Simulation summary

formula & space group & method & result & measured \\
\hline
CaPd2Ge2 & I4/mmm & SevenNet-0 (machine-learned potential) & cell volume per atom 19.4 Å³/atom & - \\
aluminum nitride & - & DFT (LDA) & calculated bandgap energy 4.20 eV & band gap 6.2 eV (2H, direct) \\